Calculated properties

Calculations on ZnCaF4 [P2_1/c] with r²SCAN + SOC yield a valence-band spin splitting of 0.00 meV, a spin-splitting parameter α of the valence band of 0.00 eV Å, a conduction-band spin splitting of 0.00 meV and a spin-splitting coefficient α for conduction electrons of 0.00 eV Å. With r²SCAN + SOC, we obtain for Zr2La2O7 [Cmc2_1] a valence-band spin splitting of 4 meV, a conduction-band spin splitting of 0.00 meV and a spin-splitting coefficient α for conduction electrons of 0.07 eV Å. With r²SCAN + SOC, we obtain for AgYCaS3 [C2/m] a valence-band spin splitting of 0.00 meV, a spin-splitting parameter α of the valence band of 0.00 eV Å, a conduction-band spin splitting of 0.00 meV and a spin-splitting coefficient α for conduction electrons of 0.00 eV Å. Calculations on C5H6AgN3O2 [Fdd2] with r²SCAN + SOC yield a valence-band spin splitting of 1 meV and a conduction-band spin splitting of 0.00 meV. Calculations on V2Mg4O9 [P-3c1] with r²SCAN + SOC yield a valence-band spin splitting of 0.00 meV, a spin-splitting parameter α of the valence band of 0.00 eV Å, a conduction-band spin splitting of 0.00 meV and a spin-splitting coefficient α for conduction electrons of 0.00 eV Å. With r²SCAN + SOC, we obtain for Rb2Tl3InBr6 [C2/m] a valence-band spin splitting of 0.00 meV, a spin-splitting parameter α of the valence band of 0.00 eV Å, a conduction-band spin splitting of 0.00 meV and a spin-splitting coefficient α for conduction electrons of 0.00 eV Å. With r²SCAN + SOC, we obtain for AlAg2TlF6 [R-3] a valence-band spin splitting of 0.00 meV, a spin-splitting parameter α of the valence band of 0.00 eV Å, a conduction-band spin splitting of 0.00 meV and a spin-splitting coefficient α for conduction electrons of 0.00 eV Å. Calculations on TiSrSi3O9 [P-6c2] with r²SCAN + SOC yield a valence-band spin splitting of 7 meV and a conduction-band spin splitting of 0.00 meV.